First-principles data

hexagonal 2H-MoS2 (P63/mmc) with Mo sites 3.12% occupied by Nb (5.8×10²⁰ dopants/cm³), layered crystal in bulk form, neutral dopant superlattice, r2SCAN+rVV10 cell parameters of the undoped host, SOC excluded by LAK on r2SCAN+rVV10 geometries (remark: not checked against measurements) -> v_doped/v_undoped (band velocity at the Fermi surface, supercell folding corrected) 0.98, Fermi-surface spectral weight of the unfolded band 86 %, fraction of the band's weight on niobium at the Fermi surface 4.5 %, replaced-atom character of the undoped band at the Fermi surface 2.1 %
ZnO (P63mc) with V on 2.78% of the Zn sites (1.2×10²¹ cm⁻³), periodic array of neutral dopants, at the undoped r2SCAN lattice, no spin-orbit coupling by r2SCAN (remark: not checked against measurements) -> v_doped/v_undoped (band velocity at the Fermi surface, supercell folding corrected) 0.98, Fermi-surface spectral weight of the unfolded band 96 %, fraction of the band's weight on vanadium at the Fermi surface 2.5 %, replaced-atom character of the undoped band at the Fermi surface 1.2 %
lead-doped Si3Ge (P-4m2) containing 3.8×10²⁰ cm⁻³ of substitutional Pb_Ge (3.12% of that sublattice), long-range-ordered alloy, regularly spaced neutral dopants, constrained to the pristine r2SCAN cell, no SO coupling by LAK on r2SCAN geometries (remark: not checked against measurements) -> conduction band velocity normalized to the undoped band's at the level one electron per dopant would reach (corrected for the dopant array's band folding) 1.01, Bloch character of the unfolded conduction band at the filling level for one electron per dopant atom 99 %, Pb-projected weight of the conduction band at the E_F expected for one electron per dopant 2.0 %, host CB weight on the substitution site before doping (at E_F for one electron per dopant) 1.3 %